Calculated properties

Fe$_{2}$CoNi (#123), (1 1 0) facet, t$_{film}$ = 4.1 Å by PBEsol → density of states within about 0.2 eV of the Fermi level 0.728 states/eV per atom, spin polarisation near the Fermi level -60.03 %, largest spin moment on one atom 2.882 μB
ordered Ta$_{0.5}$Nb$_{0.5}$Ru (#123) by PBE → lattice constant a 3.054 Å, lattice constant c 6.888 Å, density 12.30 g/cm³, mean distance to the nearest neighbour 2.723 Å, shortest distance between two atoms 2.683 Å
rock-salt KCl (Fm-3m), (110) surface, 11.0 Å film by rSCAN → theoretical smallest direct gap 5.054 eV [expt.: bulk KCl (NaCl structure, Fm-3m): band gap = 8.5 eV (approximate value)]
WSeTe, In substituting for W in a sheet, 1 in 12 by PBEsol (remark: doubtful) → net spin moment of the cell 1 μB